Calculated properties

We ran DFT (r2SCAN) on ZrPdAl (P-62m, hexagonal) and found that its density is 7.03 g/cm³, its energy above competing phases is -24 meV/atom, its cohesive energy is 5.26 eV/atom and its states at Fermi level is 0.30 per eV per atom.
When KCaO3(O2)2 (C2, monoclinic) is calculated with DFT (r2SCAN), the density is 2.32 g/cm³, the energy above competing phases is 74 meV/atom and the cohesive energy is 3.50 eV/atom.
Measurements on MgTi2O4 (spinel, Fd-3m) find a density of 4.05 g/cm³ (pycnometry). We ran DFT (r2SCAN) on MgTi2O4 (R3m) and found that its density is 4.01 g/cm³, its cohesive energy is 6.30 eV/atom and its states at Fermi level is 0.327 per eV per atom.
We ran DFT (r2SCAN) on Nb2WB2 (Cmmm, orthorhombic) and found that its density is 10.55 g/cm³, its energy above competing phases is 39 meV/atom, its cohesive energy is 7.29 eV/atom and its states at Fermi level is 0.28 per eV per atom.
When Lu2OSe2 (Pnma) is calculated with r2SCAN+rVV10, the density is 8.52 g/cm³, the energy above competing phases is 25 meV/atom and the cohesive energy is 6.21 eV/atom.
We ran DFT (r2SCAN) on CoFeSe4 (P2_1/c, monoclinic) and found that its density is 7.21 g/cm³, its cohesive energy is 3.53 eV/atom and its states at Fermi level is 0.28 per eV per atom.
In experiments on Cs2TeI6 (Fm-3m), the density is 4.7 g/cm³ (cubic). We ran r2SCAN+rVV10 on vacancy-ordered double perovskite Cs2TeI6 and found that its density is 4.81 g/cm³ and its cohesive energy is 2.37 eV/atom.
When Ce2Co3Si (P63/mmc) is calculated with DFT (PBE), the density is 8.74 g/cm³, the cohesive energy is 5.22 eV/atom and the states at Fermi level is 0.90 per eV per atom.
We ran r2SCAN+rVV10 on 2H-LaBr2 (P63/mmc) and found that its density is 4.91 g/cm³ and its cohesive energy is 4.46 eV/atom.
When Cr6GaGe (Pm-3) (no spin) is calculated with DFT (r2SCAN), the density is 8.01 g/cm³, the cohesive energy is 3.34 eV/atom and the states at Fermi level is 0.78 per eV per atom.
When LaNi2Ge (P6_3/mmc, hexagonal) is calculated with DFT (r2SCAN), the density is 7.56 g/cm³, the energy above competing phases is 34 meV/atom, the cohesive energy is 4.84 eV/atom and the states at Fermi level is 0.63 per eV per atom.
When BaRh4O8 (I4/m, tetragonal) is calculated with DFT (PBE), the density is 7.24 g/cm³, the cohesive energy is 4.94 eV/atom and the states at Fermi level is 0.55 per eV per atom.